monoclinic KSmP2S6 (P21)
functional: r2SCAN meta-GGA
P rms displacement from equilibrium along a, ⟨u_a²⟩^(1/2), at 298 K: 0.107 Å
r.m.s. amplitude of vibration of phosphorus parallel to the b axis at 298 K: 0.102 Å
P c-axis RMS displacement at 298 K: 0.116 Å
S rms displacement from equilibrium along a, ⟨u_a²⟩^(1/2), at 298 K: 0.125 Å
r.m.s. amplitude of vibration of sulfur parallel to the b axis at 298 K: 0.125 Å
S c-axis RMS displacement at 298 K: 0.131 Å

monoclinic Mg(H2PO4)2·2H2O (P21/c)
functional: r2SCAN+rVV10
Mg rms displacement from equilibrium along a, ⟨u_a²⟩^(1/2), at 298 K: 0.095 Å
r.m.s. amplitude of vibration of magnesium parallel to the b axis at 298 K: 0.084 Å
Mg c-axis RMS displacement at 298 K: 0.086 Å
H rms displacement from equilibrium along a, ⟨u_a²⟩^(1/2), at 298 K: 0.160 Å
r.m.s. amplitude of vibration of hydrogen parallel to the b axis at 298 K: 0.162 Å
H c-axis RMS displacement at 298 K: 0.152 Å